Calculated properties

V2SnPt2S10 in Cm, no. 8 by rVV10 → density 5.210 g/cm³, mean distance to the nearest neighbour 2.408 Å, lattice constant a 21.59 Å, lattice constant b 3.534 Å, lattice constant c 8.155 Å, β of the conventional cell 107.4 °
CeScNi2Bi2 in P-4m2, no. 115 by GGA-PBEsol → density 9.331 g/cm³, mean distance to the nearest neighbour 2.742 Å, lattice constant a 4.492 Å, lattice constant c 6.355 Å, mean distance from the Sc site to its 4 nearest neighbours 2.723 Å
CrPd9Ag2 in P4/mmm, no. 123, (110)-layered antiferromagnetic order by r²SCAN → density 11.21 g/cm³, mean distance to the nearest neighbour 2.736 Å
Hf4ZnIn3 in I4/mmm, no. 139 by r²SCAN → density 11.44 g/cm³, mean distance to the nearest neighbour 3.022 Å, lattice constant a 4.334 Å, lattice constant c 17.38 Å, mean distance from the Zn site to its 12 nearest neighbours 3.027 Å
K4Na2SbBi in P-6m2, no. 187 by GGA-PBEsol → density 2.947 g/cm³, mean distance to the nearest neighbour 3.426 Å, lattice constant a 5.624 Å, lattice constant c 10.97 Å, mean distance from the Sb site to its 11 nearest neighbours 3.569 Å
SC16 GaAs in Pa-3, no. 205, +2.4% equibiaxial strain in (001) by r²SCAN → density 5.497 g/cm³, mean distance to the nearest neighbour 2.426 Å, shortest distance from Ga to its first shell of neighbours 2.426 Å, longest distance from Ga to its first shell of neighbours 2.567 Å, strain normal to the (001) plane -1.179 %; vs experiment: unstrained GaAs (F-43m): density 5.3169 g/cm³ (single crystal, 298 K)
Ag8Ge in I4/mmm, no. 139 by r²SCAN → density 9.974 g/cm³, mean distance to the nearest neighbour 2.887 Å, lattice constant a 8.782 Å, lattice constant c 4.039 Å, mean distance from the Ag site to its 12 nearest neighbours 2.904 Å
V11Mn in Immm, no. 71 by r²SCAN → density 6.574 g/cm³, mean distance to the nearest neighbour 2.530 Å, lattice constant a 4.175 Å, lattice constant b 5.929 Å, lattice constant c 12.56 Å, mean distance from the Mn site to its 8 nearest neighbours 2.517 Å
HfCrNb2C4 in C2/m, no. 12 by GGA-PBEsol → density 8.971 g/cm³, mean distance to the nearest neighbour 2.167 Å, lattice constant a 10.28 Å, lattice constant b 3.143 Å, lattice constant c 5.399 Å, β of the conventional cell 99.68 °
Sc6WO12 in R-3, no. 148 by r²SCAN → density 4.938 g/cm³, mean distance to the nearest neighbour 2.000 Å, lattice constant a 9.269 Å, lattice constant c 8.753 Å, mean distance from the Sc site to its 6 nearest neighbours 2.134 Å; vs experiment: a = 9.21, c = 8.73 Å
MoTiSe3Te in Cm, no. 8 by r²SCAN+rVV10 → density 6.242 g/cm³, mean distance to the nearest neighbour 2.564 Å, lattice constant a 14.20 Å, lattice constant b 3.475 Å, lattice constant c 6.030 Å, β of the conventional cell 114.6 °
HfTi2Ga4 in Immm, no. 71 by GGA-PBEsol → density 8.149 g/cm³, mean distance to the nearest neighbour 2.575 Å, lattice constant a 3.135 Å, lattice constant b 4.096 Å, lattice constant c 17.55 Å, mean distance from the Ga site to its first shell of neighbours 2.495 Å